We ran DFT-PBEsol on HfTaSi (Ima2) and found that its bulk modulus K is 185 GPa. We ran AFQMC on BN (F-43m) and found that its bulk modulus K is 389 GPa. In experiments on it, the bulk modulus is 401 GPa (cubic, polycrystal, 298 K). We ran HSE03 on V2Al3Zn3 (C222) (remark: doubtful) and found that its bulk modulus K is 105 GPa. We ran DFT-PBEsol on TaNb2Ag6In3 (Cmmm, orthorhombic) and found that its bulk modulus K is 118 GPa.